DFT results

Task: estimate the r²SCAN result for tetragonal La4Ge2As in I-42d, tetragonal.
Answer: band centre from the Fermi level (filled shells, Ge 4p) -1.63 eV, electrons per atom (filled shells, As 4s) 1.5, band centre from the Fermi level (filled shells, As 4s) -10.62 eV, electrons per atom (filled shells, As 4p) 3.7 and band centre from the Fermi level (filled shells, As 4p) -2.76 eV

Task: estimate the r²SCAN result for tetragonal Ag2AlBS4 in I-4, tetragonal.
Answer: distance to the next valence band 0.37 eV

Q: What does r²SCAN give for orthorhombic Cu4Au3In in Pmma, orthorhombic?
A: The states at the Fermi level is 0.28 per eV per atom.

Task: estimate the r²SCAN result for triclinic Cs2BaPu3O12 in P-1, triclinic.
Answer: effective density of valence states at 300 K 5.4e+20 per cm³, distance to the next valence band of its spin 0.36 eV and distance to the valence top of the other spin 0.54 eV